DFT results

alpha-Al₂O₃ [R3̄c], substitutional vanadium on the aluminum site, charge +1, spin 1/2, about C1 symmetry, nucleus: Al with 6 O at 1.84 to 1.98 Å, 3.55 Å from the atom with the most spin by r2SCAN on HSE06 geometries → ²⁷Al nuclear quadrupole coupling constant (NQCC) 2.36 MHz, Voronoi spin population of the atom 0.004 electrons
w-AlN, vacancy–boron complex (V_N–B_Al), charge 0, spin 1/2, about Cs symmetry, nucleus: Al with 3 N at 1.90 to 1.92 Å, 3.34 Å from the atom with the most spin, mean of 2 alike by HSE → ²⁷Al nuclear quadrupole coupling constant (NQCC) 5.82 MHz, asymmetry parameter of the electric-field-gradient (EFG) tensor 0.75, Voronoi spin population of the atom 0.050 electrons, Np↑ − Np↓ in the atom's PAW sphere 0.003 electrons, atomic d spin population ρd (PAW sphere) 0.006 electrons